rev-vdW-DF2 run on Ir(Me-amd)(CO)2 adsorbed on Ir(111) precovered with 23.0 B per nm², 1.61 nm² cell, Me-amd: N,N'-dimethylacetamidinate (remark: the layer has a lower arrangement that the search missed; the search may have missed a lower arrangement of the layer) finished: maximum C-O bond length within the adsorbate = 1.16 Å